DFT results

With MACE-MPA-0 (machine-learned potential), we obtain for Y4AgHg2Cd (R-3m) an isotropic shear modulus μ (Hill approximation) of 26.65 GPa, an E_Hill of 69.77 GPa, an elastic modulus C11 of 102.2 GPa, an elastic modulus C12 of 44.24 GPa, an elastic modulus C13 of 36.42 GPa and an elastic modulus C33 of 110.4 GPa.
Calculations on CdZnS2 (P3m1) with PET-OMat-S (machine-learned potential) yield an isotropic shear modulus μ (Hill approximation) of 23.41 GPa, an E_Hill of 62.01 GPa, an elastic modulus C11 of 87.97 GPa, an elastic modulus C12 of 44.17 GPa, an elastic modulus C13 of 38.91 GPa and an elastic modulus C33 of 111.6 GPa.
With PET-OMAD-S (machine-learned potential), we obtain for CaCdAsBr (Pmm2) an isotropic shear modulus μ (Hill approximation) of 4.53 GPa, an E_Hill of 12.72 GPa, a VRH Poisson's ratio of 0.403, a polycrystalline longitudinal elastic wave velocity vl of 2.718 km/s, an isotropic aggregate VS of 1.094 km/s and a Debye temperature ΘD from the average sound velocity of 114.2 K.
With PET-OMat-S (machine-learned potential), we obtain for HfTaCo6Al4 (Pmm2) an isotropic shear modulus μ (Hill approximation) of 66.49 GPa and an E_Hill of 176.0 GPa.
With LDA, we obtain for ordered GaTe0.25Se0.25S0.5 (P3m1) an isotropic shear modulus μ (Hill approximation) of 24.23 GPa, an E_Hill of 59.93 GPa, an elastic modulus C11 of 103.7 GPa, an elastic modulus C12 of 29.73 GPa and an elastic modulus C13 of 16.55 GPa.
Calculations on Tl2Te5 (I4/m) with PBE yield an isotropic shear modulus μ (Hill approximation) of 6.89 GPa, an E_Hill of 17.02 GPa, an elastic modulus C11 of 23.84 GPa, an elastic modulus C12 of -1.88 GPa and an elastic modulus C13 of 5.64 GPa.
Calculations on IrCoSi2 (P2_1) with PET-OMat-S (machine-learned potential) yield an isotropic shear modulus μ (Hill approximation) of 79.90 GPa and an E_Hill of 215.2 GPa.
With SevenNet-l3i5+D3(BJ) (machine-learned potential), we obtain for ordered InSe0.5S0.5 (R3m) an isotropic shear modulus μ (Hill approximation) of 13.04 GPa, an E_Hill of 34.64 GPa, an elastic modulus C11 of 68.83 GPa, an elastic modulus C12 of 35.53 GPa, an elastic modulus C13 of 15.81 GPa and an elastic modulus C33 of 45.09 GPa.